monoclinic Ti6ON5 (C2/m)
functional: DFT-r2SCAN
r2SCAN superconducting gap anisotropy on the Fermi surface: 31 %
clean-limit coherence length (r2SCAN): 16 nm
clean-limit London penetration depth: 55 nm
twice the first moment of the Eliashberg function α²F(ω) in r2SCAN: 1475 meV²
logarithmic moment ω_log of the Eliashberg spectral function at the r2SCAN level: 33.8 meV

orthorhombic calcium zirconium oxide (Ca2ZrO4) (Pbca)
functional: DFT-r2SCAN
mean atomic volume: 14 Å3/atom

triclinic lanthanum vanadium oxide (La11V4O26) (P-1)
functional: DFT-r2SCAN
shear elastic modulus: 41 GPa
modulus of elasticity: 106 GPa

orthorhombic Ta2BN (Cmcm)
functional: Eliashberg theory (on r²SCAN's linear response, with PBEsol's spin-orbit correction)
Sommerfeld coefficient γ (r2SCAN, SOC-corrected where applicable): 3.86 mJ/(mol K²)
anisotropic Eliashberg Tc (r2SCAN, with any spin-orbit correction): 7.6 K
electron-phonon coupling constant λ: 0.57
Tc (isotropic Migdal–Eliashberg): 2.6 K
r2SCAN Fermi-surface spread of the superconducting gap Δk, including any spin-orbit correction: 176 %
clean-limit λL (r2SCAN, SOC-corrected where applicable): 52 nm

tetragonal lutetium hafnium nitride (LuHf4N5) (I4/m)
functional: DFT-r2SCAN
bulk modulus B0: 265 GPa

tetragonal strontium copper oxide (Sr2CuO4) (I4/mmm)
functional: DFT-r2SCAN
mean atomic volume: 13 Å3/atom

orthorhombic samarium aluminum sulfide (Sm2AlS) (Cmcm), temperature: 300, mass of: Al, mass: 80.0
functional: Boltzmann equation in r²SCAN, with Al's mass set to 80
mean relative phonon linewidth at room temperature (BTE, r2SCAN, one element's mass changed): 1.06 %
relative coherence contribution to the lattice thermal conductivity at room temperature (BTE, r2SCAN, one element's mass changed): 1.60 %
Γ_4ph/Γ_total of heat-carrying phonons at room temperature (r2SCAN, BTE, mass of one element changed): 7.4 %
phonon mean free path at 50% cumulative lattice thermal conductivity at room temperature (BTE, r2SCAN, one element's mass changed): 39.6 nm

orthorhombic dysprosium nickel germanide (Dy6Ni2Ge) (Immm), ISPIN = 1
functional: DFT-r2SCAN
density ρ: 8.92 g/cc
D(EF): 0.858 per eV per atom